1. amorphous InGaZnO4, O atom (neighbours Ga at 2.03 Å (which has 6 O), In at 2.12 Å (5 O), In at 2.18 Å (6 O), In at 2.50 Å (6 O)), melt-quench model no. 4, without defects, 1 eV smearing, energy calibration from the experimental ZnO peak position: LAK with a full core hole on r2SCAN geometries (remark: not checked against measurements; a learned potential made the glass) O K-edge absorption cross section at the 1st of 2 peaks 0.89 Mb, σ_abs at O K-edge peak 2 of 2 0.70 Mb
2. amorphous ternary oxide containing indium and zinc in a mole ratio of 1 to 1, O atom (neighbours In at 2.08 Å (which has 5 O), In at 2.11 Å (5 O), In at 2.28 Å (6 O), In at 2.49 Å (6 O)), melt-quench model no. 1, without defects, 1 eV smearing, energy calibration from the experimental ZnO peak position: r2SCAN with a full core hole (remark: not checked against measurements; a learned potential made the glass) O K-edge absorption cross section at the 1st of 4 peaks 0.95 Mb, σ_abs at O K-edge peak 2 of 4 0.68 Mb, maximum cross-section of the 3rd of 4 peaks in the O K-edge absorption spectrum 0.73 Mb, peak absorption cross section σ_peak at the oxygen K edge (4th peak out of 4) 0.71 Mb
3. amorphous phase of In-Ga-Zn-O with 1:1:4 cation stoichiometry, O atom (neighbours Ga at 1.84 Å (which has 4 O), Zn at 1.99 Å (4 O), Zn at 2.02 Å (4 O)), melt-quench model no. 1, without defects, 1 eV smearing, energy calibration from the experimental ZnO peak position: r2SCAN with half a core hole (remark: not checked against measurements; a learned potential made the glass) O K-edge absorption cross section at the 1st of 4 peaks 1.05 Mb, σ_abs at O K-edge peak 2 of 4 0.87 Mb, maximum cross-section of the 3rd of 4 peaks in the O K-edge absorption spectrum 0.89 Mb, peak absorption cross section σ_peak at the oxygen K edge (4th peak out of 4) 0.61 Mb
4. amorphous phase of In-Ga-Zn-O with 4:2:3 cation stoichiometry, O atom (of a hydroxyl; neighbours Zn at 2.02 Å (which has 4 O), In at 2.21 Å (6 O), Zn at 2.26 Å (5 O); H at 0.970 Å; 0.97 Å from the defect) at interstitial H (charge +1; as a hydroxyl; nearest metals Zn at 2.5 Å, Zn at 2.7 Å, Zn at 2.8 Å, In at 2.9 Å and Ga at 3.6 Å), 1 eV broadening, energies calibrated against the measured ZnO peak: r2SCAN with a full core hole (remark: not checked against measurements; a learned potential made the glass) O K-edge absorption cross section at the 1st of 2 peaks 1.38 Mb, σ_abs at O K-edge peak 2 of 2 0.54 Mb
5. amorphous phase of In-Ga-Zn-O with 10:1:1 cation stoichiometry, O atom (neighbours Zn at 1.94 Å (which has 4 O), Ga at 1.99 Å (5 O), In at 2.19 Å (6 O), In at 2.37 Å (6 O); 1.52 Å from the defect) at an O vacancy (charge +2; the missing O was bonded to 3 In and 1 Zn; nearest metals Zn at 2.1 Å, In at 2.2 Å, In at 2.3 Å, In at 2.3 Å and Ga at 3.4 Å), 1 eV broadening, energies calibrated against the measured ZnO peak: LAK with a full core hole on r2SCAN geometries (remark: not checked against measurements; a learned potential made the glass) O K-edge absorption cross section at the 1st of 2 peaks 1.45 Mb, σ_abs at O K-edge peak 2 of 2 0.62 Mb
6. amorphous phase of In-Ga-Zn-O with 1:3:2 cation stoichiometry, O atom (neighbours Zn at 1.93 Å (which has 5 O), In at 2.10 Å (6 O), In at 2.12 Å (6 O)), melt-quench model no. 3, without defects, 1 eV smearing, energy calibration from the experimental ZnO peak position: r2SCAN with a full core hole (remark: not checked against measurements; a learned potential made the glass) O K-edge absorption cross section at the 1st of 4 peaks 0.76 Mb, σ_abs at O K-edge peak 2 of 4 0.97 Mb, maximum cross-section of the 3rd of 4 peaks in the O K-edge absorption spectrum 0.63 Mb, peak absorption cross section σ_peak at the oxygen K edge (4th peak out of 4) 0.44 Mb
7. amorphous In-Ga-Zn oxide (In:Ga:Zn = 1:3:6), O atom (of a hydroxyl; neighbours Zn at 1.97 Å (which has 4 O), In at 2.15 Å (5 O); H at 0.970 Å; 0.97 Å from the defect) at interstitial H (charge +1; as a hydroxyl; nearest metals Zn at 2.5 Å, In at 2.5 Å, Zn at 2.8 Å, In at 2.8 Å and Zn at 2.8 Å), 1 eV broadening, energy scale calibrated to ZnO's measured peak: r2SCAN with half a core hole (remark: not checked against measurements; a learned potential made the glass) O K-edge absorption cross section at the 1st of 2 peaks 0.58 Mb, σ_abs at O K-edge peak 2 of 2 1.82 Mb
8. amorphous In-Ga-Zn oxide (In:Ga:Zn = 1:1:2), O atom (neighbours Ga at 1.86 Å (which has 4 O), Zn at 2.09 Å (3 O), In at 2.12 Å (6 O), Zn at 2.13 Å (4 O); 3.5 Å from the defect) at an O vacancy (charge 0; the missing O was bonded to 3 In and 1 Zn; nearest metals In at 1.8 Å, Zn at 1.8 Å, In at 2.2 Å, In at 2.9 Å and Zn at 3.7 Å), 1 eV broadening, energy scale calibrated to ZnO's measured peak: r2SCAN with a full core hole (remark: not checked against measurements; a learned potential made the glass) O K-edge absorption cross section at the 1st of 2 peaks 1.17 Mb, σ_abs at O K-edge peak 2 of 2 1.01 Mb
9. amorphous ternary oxide containing indium and zinc in a mole ratio of 1 to 3, O atom (neighbours In at 2.13 Å (which has 6 O), In at 2.15 Å (6 O), In at 2.16 Å (6 O), Zn at 2.28 Å (3 O); 3.62 Å from the defect) at an O vacancy (charge 0; the missing O was bonded to 1 In and 3 Zn; nearest metals Zn at 1.7 Å, Zn at 1.9 Å, In at 2.2 Å, Zn at 2.4 Å and Zn at 3.1 Å), 1 eV broadening, energies calibrated against the measured ZnO peak: r2SCAN with half a core hole (remark: not checked against measurements; a learned potential made the glass; it may ionize in a larger cell) O K-edge absorption cross section at the 1st of 3 peaks 1.14 Mb, σ_abs at O K-edge peak 2 of 3 1.02 Mb, maximum cross-section of the 3rd of 3 peaks in the O K-edge absorption spectrum 0.91 Mb
10. amorphous In-Ga-Zn oxide (In:Ga:Zn = 3:1:1), O atom (neighbours Ga at 1.81 Å (which has 4 O), In at 2.08 Å (6 O), In at 2.17 Å (5 O)), defect-free, quenched sample 4, 1 eV broadening, energy scale calibrated to ZnO's measured peak: r2SCAN with half a core hole (remark: not checked against measurements; a learned potential made the glass) O K-edge absorption cross section at the 1st of 3 peaks 0.93 Mb, σ_abs at O K-edge peak 2 of 3 0.94 Mb, maximum cross-section of the 3rd of 3 peaks in the O K-edge absorption spectrum 0.78 Mb
11. amorphous In-Ga-Zn oxide (In:Ga:Zn = 4:1:1), O atom (neighbours In at 2.00 Å (which has 5 O), In at 2.06 Å (6 O), In at 2.19 Å (5 O)), defect-free, quenched sample 3, 1 eV broadening, energy scale calibrated to ZnO's measured peak: r2SCAN with a full core hole (remark: not checked against measurements; a learned potential made the glass) O K-edge absorption cross section at the 1st of 5 peaks 0.94 Mb, σ_abs at O K-edge peak 2 of 5 0.63 Mb, maximum cross-section of the 3rd of 5 peaks in the O K-edge absorption spectrum 0.63 Mb, peak absorption cross section σ_peak at the oxygen K edge (4th peak out of 5) 0.56 Mb, peak absorption cross section σ_peak at the oxygen K edge (5th peak out of 5) 0.39 Mb
12. amorphous In-Ga oxide (In:Ga = 1:1), mean spectrum of 8 random O atoms, defect-free, quenched sample 4, 1 eV broadening, energy scale calibrated to ZnO's measured peak: LAK with a full core hole on r2SCAN geometries (remark: not checked against measurements; a learned potential made the glass) O K-edge absorption cross section at the 1st of 2 peaks 0.86 Mb, σ_abs at O K-edge peak 2 of 2 0.80 Mb